Simulation summary

ordered In0.5Al0.5P (space group P-4m2, No. 115), Ti_i center / DFT (r2SCAN) (remark: this charge state isn't settled) / shortest Ti–P bond length, q = -1 2.58 Å